Simulation summary

Si(001)-(2×1), bare except at the reaction site, reaction Br* + H* → HBr(g) (recombinative desorption) at facing atoms of two dimer rows (Si-Br and Si-H), surface cell area 2.36 nm² by HSE06-D3(BJ)//r²SCAN+rVV10 (remark: r2SCAN+rVV10 missed its lab check on barriers; a spin crossing wasn't calculated; a state with two lone dangling bonds may have a lower, spin-polarized form; no saddle was found) -> activation energy E_a 2.72 eV
(101)-oriented α-cristobalite SiO2 capped with 4.9 NH2 per nm² of surface, reaction NH2* + aniline → NHPh* + NH3, 1.63 nm² surface unit cell by ωB97M-V//r²SCAN+rVV10 (remark: r2SCAN+rVV10 missed its lab check on barriers; the slab has a lower form; the surface is metastable, as it has a lower form) -> transition-state energy relative to the adsorbed state 1.72 eV, ΔE‡ relative to the separated reactants 0.97 eV
amorphous Si3N4 with 4.3 NH2 and 4.3 NH per nm², reaction NH2* + imidazole → N2C3H3* + NH3, 1.16 nm² cell by rev-vdW-DF2//r²SCAN+rVV10 (remark: r2SCAN+rVV10 missed its lab check on barriers; its edge-sharing tetrahedra may be unusually reactive; one patch of a glass that a learned potential made; other bonds change too; the slab has a lower form) -> transition-state energy relative to the adsorbed state 1.63 eV, ΔE‡ relative to the separated reactants 0.73 eV
fluorinated monoclinic HfO2(-111), with 18.3 F per nm², etch step *HfF5 + HCl(g) → *HfF5-Cl + H (on 1 F) (HCl splitting its H-Cl bond), 1.31 nm² cell by HSE06-D3(BJ)//r²SCAN+rVV10 (remark: not checked against measurements; the surface is metastable, as it has a lower form) -> intrinsic barrier from the adsorbed state 0.87 eV, saddle-point energy relative to the separated reactants 0.52 eV, overall activation energy, taken as the largest climb from any state to a later one 0.87 eV